Calculated properties

Formula, Symmetry, System, Functional, Remark, Result
ZrNbC2, Pmmn, -, optB88-vdW, -, DOS within ~0.2 eV of E_F 0.330 states/eV per atom
LiAg2, P-3m1, -, PBEsol, -, DOS within ~0.2 eV of E_F 0.278 states/eV per atom; Fermi velocity averaged over the Fermi surface 11.23 10⁵ m/s; shear modulus (VRH average) 26.41 GPa; E_Hill 70.78 GPa; C11 143.5 GPa; C12 69.17 GPa
CrTiCN, "R3m, No. 160", -, PBEsol, -, DOS within ~0.2 eV of E_F 0.751 states/eV per atom; Fermi velocity averaged over the Fermi surface 2.321 10⁵ m/s; spin polarization ratio near the Fermi energy 42.76 %; maximum atom-resolved spin moment 1.608 μ_B
ScCu2, "I4/mmm, No. 139", "biaxial ε_∥ = +1.6%, (001) plane", r2SCAN, -, DOS within ~0.2 eV of E_F 0.356 states/eV per atom; Fermi velocity averaged over the Fermi surface 5.420 10⁵ m/s; strain energy per atom 3.204 meV per atom; half-trace of the in-plane stress tensor (compression negative) 2.281 GPa
ordered Sn0.5Ge0.25Si0.25, "R3m, No. 160", -3% uniaxial deformation along [0001], PBEsol, -, DOS within ~0.2 eV of E_F 0.184 states/eV per atom; strain energy per atom 6.834 meV per atom; σ_uniaxial (tensile > 0) -2.480 GPa
Ni6Ge2P, "P-62m, No. 189", -, r2SCAN, -, DOS within ~0.2 eV of E_F 0.218 states/eV per atom
Hf2WTi2C5, "R3m, No. 160", +2.25% uniaxial deformation along [1-100], LAK, -, DOS within ~0.2 eV of E_F 0.200 states/eV per atom; strain energy per atom 8.394 meV per atom; σ_uniaxial (tensile > 0) 10.60 GPa
WCO, "C2/m, No. 12", -, optB88-vdW, -, DOS within ~0.2 eV of E_F 0.372 states/eV per atom
TaAl, Cmmm, -, r2SCAN, -, DOS within ~0.2 eV of E_F 0.342 states/eV per atom; Fermi velocity averaged over the Fermi surface 6.075 10⁵ m/s; shear modulus (VRH average) 70.37 GPa; E_Hill 185.2 GPa; ν_VRH 0.316; longitudinal wave speed c_L in a polycrystal 5.007 km/s
CeRu2Si2, I4/mmm, -3% biaxial strain in the (100) plane, rSCAN, -, DOS within ~0.2 eV of E_F 0.918 states/eV per atom; spin polarization ratio near the Fermi energy 13.17 %; maximum atom-resolved spin moment 0.130 μ_B
Nb2CO, R-3m, -, LAK, -, DOS within ~0.2 eV of E_F 0.265 states/eV per atom; Fermi velocity averaged over the Fermi surface 7.917 10⁵ m/s
LuZrNbAl, "Pmm2, No. 25", -, PBE, -, DOS within ~0.2 eV of E_F 1.325 states/eV per atom; Fermi velocity averaged over the Fermi surface 2.553 10⁵ m/s
TiNbO4, "Cmmm, No. 65", +3% uniaxial deformation along [001], RPBE, -, DOS within ~0.2 eV of E_F 0.672 states/eV per atom
Ti3S5Se, -, 2D form, optB88-vdW, doubtful, DOS within ~0.2 eV of E_F 0.180 states/eV per atom
NiCu4Al2, "R3m, No. 160", -, PBE, -, DOS within ~0.2 eV of E_F 0.394 states/eV per atom
ordered PtGe0.5Si0.5, "P4/mmm, No. 123", -, r2SCAN, -, DOS within ~0.2 eV of E_F 0.461 states/eV per atom; Fermi velocity averaged over the Fermi surface 7.101 10⁵ m/s
Sr2TiNbO6, "P4/mmm, No. 123", +2.4% uniaxial deformation along [110], LAK, -, DOS within ~0.2 eV of E_F 0.209 states/eV per atom
SrHf5, "P2/m, No. 10", +1.5% uniaxial deformation along [010], r2SCAN, -, DOS within ~0.2 eV of E_F 1.138 states/eV per atom; strain energy per atom 1.845 meV per atom; σ_uniaxial (tensile > 0) 1.716 GPa
β-Cr2N, -, "(0001) in-plane biaxial strain of +1.5%, no out-of-plane cell relaxation", LDA, -, DOS within ~0.2 eV of E_F 1.026 states/eV per atom
Cu2GaAl2, "P3m1, No. 156", at 6 GPa, LAK, -, DOS within ~0.2 eV of E_F 0.212 states/eV per atom
LaAgO3, "Pm-3m, No. 221", at 5 GPa, rSCAN, -, DOS within ~0.2 eV of E_F 0.164 states/eV per atom
ZrTaC2, "P4/mmm, No. 123", -, TPSS, -, DOS within ~0.2 eV of E_F 0.284 states/eV per atom; Fermi velocity averaged over the Fermi surface 7.569 10⁵ m/s
MoFe2B4, "Immm, No. 71", "biaxial ε_∥ = +1.5%, (100) plane", PBE, -, DOS within ~0.2 eV of E_F 0.512 states/eV per atom; spin polarization ratio near the Fermi energy -59.63 %; maximum atom-resolved spin moment 0.775 μ_B; strain energy per atom 6.549 meV per atom; half-trace of the in-plane stress tensor (compression negative) 8.538 GPa
RuN, "F-43m, No. 216", -, WC, -, DOS within ~0.2 eV of E_F 0.615 states/eV per atom; Fermi velocity averaged over the Fermi surface 4.531 10⁵ m/s